DFT results

monoclinic In<sub>3</sub>HfF<sub>7</sub> (Cm) by r²SCAN -> theoretical change in band gap per unit volumetric strain 2.77 eV, theoretical slope of the minimum direct gap vs. ln(V/V<sub>0</sub>) 1.46 eV
BaIn(BF4)F2 (P1) by r²SCAN -> theoretical change in band gap per unit volumetric strain 0.96 eV, theoretical slope of the minimum direct gap vs. ln(V/V<sub>0</sub>) -1.07 eV
CuScGeSe3 (Cmcm) by r²SCAN -> theoretical change in band gap per unit volumetric strain 2.52 eV, theoretical slope of the minimum direct gap vs. ln(V/V<sub>0</sub>) -1.63 eV
orthorhombic Mn<sub>4</sub>GeS<sub>8</sub> (F222) by r²SCAN -> theoretical change in band gap per unit volumetric strain 2.82 eV, theoretical slope of the minimum direct gap vs. ln(V/V<sub>0</sub>) 1.85 eV, logarithmic derivative of the magnetic moment with respect to volume 0.11
tetragonal ordered Ag<sub>2</sub>Se<sub>0.5</sub>S<sub>0.5</sub> (P4mm) by r²SCAN -> theoretical change in band gap per unit volumetric strain 5.83 eV, theoretical slope of the minimum direct gap vs. ln(V/V<sub>0</sub>) 1.93 eV